First-principles data

reaction Ni(CH2CHCH)(Cp)* → Ni(Cp)* + CH2CHCH* on Ni/Si-terminated NiSi(111)
functional: rev-vdW-DF2
Ni-C bond length in the transition state (breaking bond): 3.07 Å
imaginary frequency of the transition state (magnitude, rigid slab): 35 1/cm
net Bader charge on the adsorbate in the activated complex: -2.15 e
ZPE difference between transition state and initial state: -0.01 eV

elementary step Ni(cyclo[CCHCHCHCH])(NO)(ads) → Ni(NO)(ads) + cyclo[CCHCHCHCH](ads) on the Ni(111) surface
functional: rev-vdW-DF2
remark: close to its periodic image, so may depend on the cell's size
Ni-C bond length in the transition state (breaking bond): 3.39 Å
imaginary frequency of the transition state (magnitude, rigid slab): 28 1/cm
net Bader charge on the adsorbate in the activated complex: -1.02 e
ZPE difference between transition state and initial state: -0.02 eV

the reaction Ni(CH2CHCH2)(Cp)* → Ni(CH2CHCH2)* + (Cp)* on Al/Ni-terminated NiAl(110) precovered with 2.1 CH2CHCH2 per nm², 0.94 nm² cell
functional: rev-vdW-DF2
remark: a lower path may have been missed; DFT didn't follow the whole path
Ni-C bond length in the transition state (breaking bond): 3.39 Å
imaginary frequency of the transition state (magnitude, rigid slab): 25 1/cm
net Bader charge on the adsorbate in the activated complex: -1.01 e
ZPE difference between transition state and initial state: -0.11 eV